compound  space group  theory  result
tetragonal Au5Zn4Bi  P4/mmm  r²SCAN  nearest neighbours (Au–Zn) 2.69 Å; nearest neighbours (Bi–Bi) 3.21 Å
tetragonal Sc2CoNiC  P4/mmm  r²SCAN  nearest neighbours (Co–C) 1.78 Å; nearest neighbours (Sc–C) 2.25 Å; nearest neighbours (Sc–Ni) 2.87 Å
Sr2Au7Ga2  C2/m  r²SCAN  nearest neighbours (Au–Ga) 2.57 Å; nearest neighbours (Au–Au) 2.80 Å; nearest neighbours (Sr–Au) 3.16 Å
monoclinic Na2LiY3Se6  C2/m  r2SCAN+rVV10  nearest neighbours (Y–Se) 2.85 Å; nearest neighbours (Li–Se) 2.92 Å; nearest neighbours (Na–Se) 2.95 Å
monoclinic Ca2FeTa2O8  C2/c  r2SCAN+U  nearest neighbours (Ta–O) 1.87 Å; nearest neighbours (Fe–O) 2.03 Å; nearest neighbours (Ca–O) 2.21 Å
orthorhombic MoRu3  Pmmn  r²SCAN  nearest neighbours (Mo–Ru) 2.67 Å; nearest neighbours (Ru–Ru) 2.67 Å
orthorhombic HfPt  Pnma  r²SCAN  nearest neighbours (Hf–Pt) 2.74 Å
triclinic C15H9NO6  P-1  r2SCAN+rVV10  nearest neighbours (H–O) 0.99 Å; nearest neighbours (C–H) 1.08 Å; nearest neighbours (O–N) 1.22 Å; nearest neighbours (C–O) 1.24 Å; nearest neighbours (C–C) 1.35 Å
trigonal Nb4Mo5  P-3m1  r²SCAN  nearest neighbours (Mo–Mo) 2.69 Å; nearest neighbours (Nb–Mo) 2.75 Å
rhombohedral NaBi2OsO6  R3  r²SCAN  nearest neighbours (Os–O) 1.97 Å; nearest neighbours (Na–O) 2.23 Å; nearest neighbours (Bi–O) 2.33 Å
trigonal NaLiUBr6  P-31c  r2SCAN+U  nearest neighbours (Li–Br) 2.77 Å; nearest neighbours (U–Br) 2.79 Å; nearest neighbours (Na–Br) 3.00 Å
tetragonal Rb3WCl7  P4/mbm  r2SCAN+U+rVV10  nearest neighbours (W–Cl) 2.37 Å; nearest neighbours (Rb–Cl) 3.29 Å